Simulation summary

compound, case, functional, remark, result
peroxide-type STH defect (q = +2) in a-In2O3, "on atoms no more than a few Å from an O site at the VB top that originally had 2.06 Å, 2.12 Å and 2.35 Å bonds to In", HISS, "a learned potential made the glass; not checked against measurements, and a related check on crystals missed; one site in one model", (2+/0) transition level below the conduction band 1.14 eV; (2+/0) transition level above the valence band 1.74 eV
Si-Si bond cleavage in Si(SiH3)2(OH)-SiH3 (a cluster model of silicon) by HF2⁻ in aqueous solution, "6 additional explicit waters, etchant concentration 1 mol/L, associative mechanism, alternative to the lowest-energy path located", r2SCAN-D4/SMD//B3LYP-D4, this method missed its lab check, "ΔG‡(25 °C, largest rise from reactants or any earlier minimum) 80.8 kJ mol⁻¹"
rutile TiO2 supercell (8 formula units) containing 1 oxygen vacancy and 1 Mg substituting for Ti, "film orientation: (001), biaxial strain: +2%, space group: Cm, configuration: lowest in energy found, axes: ideal rutile with a ≤ b, conditions: single domain, 0 K, fixed strain", DFT (LDA), the same calculation in r2SCAN+rVV10 missed its lab check; functionals disagree on whether it's polar; undoped rutile TiO2 comes out much too soft, average static dielectric constant 83.4; through-thickness static relative permittivity 107; static κ along the a axis 71.5; zero-frequency dielectric constant for E ∥ b 71.5; static ε_r along c 107
gas-phase dissociative ionization e⁻ + AlH2Ph → AlH2⁺ + Ph + 2 e⁻, -, PBE0-D3(BJ)//ωB97X-D3(BJ), not checked against measurements, thermodynamic threshold energy at 0 K 11.01 eV